Compound; Space group; Method; Result
triclinic SrTi₂F₁₁; No. 2; DFT-r2SCAN; "Ti–F nearest-neighbor distance 1.77 Å; shortest F–F distance 1.94 Å; Sr–F nearest-neighbor distance 2.48 Å"
tetragonal TiRh₅Zn₂; No. 139; DFT-r2SCAN; "absorption cross section per unit volume of a small sphere in water from 400 to 700 nm 8.1 μm²/μm³; absorption cross section per unit volume of a small sphere in water from 700 to 1350 nm 2.9 μm²/μm³"
triclinic PdAg₄Au₅; No. 2; DFT-r2SCAN; "PDOS(E_F) of palladium 4d orbitals per eV per atom of Pd 0.33; PDOS(E_F) of silver 4d orbitals per eV per atom of Ag 0.040; PDOS(E_F) of gold 5d orbitals per eV per atom of Au 0.085"
orthorhombic ScHfPt₄Si₂; No. 38; DFT-r2SCAN; formation energy from the elements -1.16 eV per atom